Calculated properties

Task: estimate the DFT (r2SCAN) result for orthorhombic PtSi [Pnma].
Answer: product of resistivity and electron mean free path along the least favourable axis 19.2 ×10⁻¹⁶ Ω m²

Task: estimate the DFT (r2SCAN) result for monoclinic barium indium silicide (Ba8In2Si) [C2/m, monoclinic].
Answer: product of resistivity and electron mean free path along the least favourable axis 130 ×10⁻¹⁶ Ω m² and degree of spin polarization of the current 97 %

Q: What does DFT (r2SCAN) give for tetragonal Pd-Pt-Zn compound Pd5PtZn4 [P4/mmm, tetragonal]?
A: The product of resistivity and electron mean free path along the least favourable axis is 12.1 ×10⁻¹⁶ Ω m².

Task: estimate the DFT (r2SCAN) result for orthorhombic Eu-Zn compound EuZn2 [Imma, orthorhombic].
Answer: product of resistivity and electron mean free path along the least favourable axis 26.1 ×10⁻¹⁶ Ω m²

Q: What does r2SCAN+rVV10 give for monoclinic vanadium telluride (V5Te8) [C2/m, monoclinic]?
A: The product of resistivity and electron mean free path along the least favourable axis is 118 ×10⁻¹⁶ Ω m² and the degree of spin polarization of the current is -33 %.

Q: What does DFT (r2SCAN) give for tetragonal Mg-Rh-In compound Mg2RhIn [P4/mmm, tetragonal]?
A: The product of resistivity and electron mean free path along the least favourable axis is 13.5 ×10⁻¹⁶ Ω m².

Q: What does DFT (r2SCAN) give for orthorhombic Sr-Pt-Cu compound Sr2PtCu3 [Pmm2, orthorhombic]?
A: The product of resistivity and electron mean free path along the least favourable axis is 27.1 ×10⁻¹⁶ Ω m².

Q: What does DFT (r2SCAN) give for SrNi4B [P6/mmm]?
A: The product of resistivity and electron mean free path along the least favourable axis is 22.7 ×10⁻¹⁶ Ω m².